Simulation summary

crystal, symmetry, case, theory, remark, result
"(Ga, F)-codoped Pbcn Hf0.5Zr0.5O2 with 6.25% of the cations replaced by Ga and 3.12% of the anions by F", -, "fully relaxed, single Hf15Zr15Ga2O62F2 SQS", r2SCAN+rVV10, -, effective CN of Ga 5.7; average first-shell bond length of Ga 1.985 Å; effective CN of Hf 5.8; average first-shell bond length of Hf 2.076 Å; effective CN of Zr 5.7; average first-shell bond length of Zr 2.094 Å
surface reaction AlH3Cl(ads) + IrCl2(ads) → AlH2Cl(ads) + IrHCl2(ads) on Ir(111), -, -, optB88-vdW//rev-vdW-DF2, this method puts whole depositions too far uphill; a bond is so stretched that an adsorbate may be little more than its pieces, reaction energy with each species adsorbed separately -0.09 eV
H substituting for Se in freestanding pentagonal-structured monolayer PdSe2, -, -, DFT-HSE06, "such sites, shapes and spins missed their lab check", "total spin moment, charge state +1 0.0 μ_B; H–Se bond length to the nearest neighbor (q = +1) 1.47 Å; Bader charge of the H atom in charge state +1 -0.05 e; total spin moment, charge state 0 1 μ_B; H–Se bond length to the nearest neighbor (q = 0) 1.47 Å; H height above the top atomic layer in charge state 0 0.93 Å"
4H-silicon carbide, -, "nitrogen interstitial defect, in the lowest-energy configuration along its migration path", DFT-HSE06, a rival form or path lies close; not checked against measurements, "relaxation volume at charge -1, Fermi level at the top of the valence band 10.5 Å3; relaxation volume at charge -1, Fermi level at the bottom of the conduction band 10.2 Å3"
sinoite (disilicon dinitride oxide), -, substitutional boron impurity at the oxygen site, r2SCAN with HSE06 band edges, a further charge may be stable, highest stable charge state 3 e; lower end of the stable charge-state range -2 e
monoclinic HfO2, P21/c, "B on Hf's site, charge 0, spin 1/2, about C1 symmetry, nucleus: Hf with 7 O at 2.03 to 2.25 Å, 4.22 Å from the atom with the most spin", DFT-HSE06, the isotropic part lacks core polarization, ¹⁷⁷Hf Fermi contact hyperfine interaction 30.9 MHz; ¹⁷⁷Hf anisotropic hyperfine parameter b (A∥ = a + 2b) 4.94 MHz
CuAu-ordered AlAs2Ga, P-4m2, "substitutional oxygen impurity at the arsenic site, atomically ordered alloy", DFT-HSE06, this method missed its lab check, ε(+1/−1) − Ev 1.12 eV; Ec − ε(+1/−1) 0.72 eV
interstitial O at the 52.2° Σ75 asymmetric GB in bcc W with (3 -4 0)/(2 -11 10) planes, -, "MLFF-screened site, rank 38 out of 117 counting from the most stable, areal solute concentration 0.66 atoms/nm²", DFT-r2SCAN, not checked against measurements, energy change on moving the solute from its most stable site in bulk W to this site (negative if bound) -2.06 eV
one CO2 molecule on free-standing monolayer h-BN with a ten-atom hole (two fused rings) whose 8 rim atoms each carry one H, -, "at the permeation transition state, relaxed defect with two inequivalent sides, one labeled upper", r2SCAN+rVV10, within the noise, 6th highest harmonic frequency from the guest-only partial Hessian 92 1/cm; 7th highest harmonic frequency from the guest-only partial Hessian 30 1/cm; 8th highest harmonic frequency from the guest-only partial Hessian 22 1/cm; imaginary wavenumber along the reaction path (frozen sheet) 65 1/cm
BH3 + Cl → BH2 + HCl reaction with all species adsorbed on Cu(111), -, -, rev-vdW-DF2, this method missed its lab check, activation barrier from reactants adsorbed at infinite separation 1.64 eV
neutral Zr atom interacting with a second neutral Zr atom in vacuum, -, "lowest-lying state found, central collision (b = 0), energy in the centre-of-mass frame", scalar-relativistic MP2, "not checked against measurements; far from CCSD(T), as second order isn't enough", minimum interatomic separation R_min in a collision at 1 eV 1.734 Å; minimum interatomic separation R_min in a collision at 3 eV 1.682 Å; minimum interatomic separation R_min in a collision at 10 eV 1.563 Å
HF adsorbed on bare anatase TiO2(101), -, "coverage 0.86 per nm², intact", RPBE-D3//r2SCAN+rVV10, not checked against measurements, "electronic adsorption energy ΔE_ads, exothermic negative -0.50 eV"
polar orthorhombic (Pca21) ZrO2, -, "(001) film at +2% biaxial strain, uniform polarization reversal with oxygen crossing the cation planes, through Pbcm", r2SCAN+rVV10, -, average volume per cation in the transition-state structure 33.63 Å3; calculated band gap (at the transition state) 3.99 eV
pair of neutral As and Kr atoms in vacuum, -, "lowest-lying state found, central collision (b = 0), energy in the centre-of-mass frame", scalar-relativistic CCSD(T), not checked against measurements, minimum interatomic separation R_min in a collision at 1 eV 2.648 Å; minimum interatomic separation R_min in a collision at 3 eV 2.136 Å; minimum interatomic separation R_min in a collision at 10 eV 1.718 Å; minimum interatomic separation R_min in a collision at 30 eV 1.417 Å; minimum interatomic separation R_min in a collision at 100 eV 1.102 Å; minimum interatomic separation R_min in a collision at 300 eV 0.837 Å
a-InGaZnO (In:Ga:Zn = 2:3:1), -, "O atom (of a hydroxyl; neighbours Ga at 1.91 Å (which has 4 O), Ga at 1.98 Å (5 O), In at 2.50 Å (6 O); H at 0.983 Å; 0.98 Å from the defect) at interstitial H (charge +1; as a hydroxyl; nearest metals Ga at 2.4 Å, Ga at 2.5 Å, Ga at 2.8 Å, Ga at 2.8 Å and In at 3.2 Å)", DFT-r2SCAN, "not checked against measurements; a learned potential made the glass; without the cell's charged background, about 0.2 eV higher per unit of positive charge; with the core hole its sign may differ", initial-state contribution to the O 1s binding energy shift from the average over O atoms in the defect-free film 1.30 eV; initial-state O 1s core-level binding energy shift relative to the same atom in the defect-free structure 1.61 eV
reaction CH2CHO(g) + e⁻ → HCO(g) + CH2⁺(g) + 2e⁻, -, parent molecule: vinoxy radical, r2SCAN-D4//ωB97X-D3(BJ), not checked against measurements, minimum energy thermochemically required for the reaction at 0 K 14.74 eV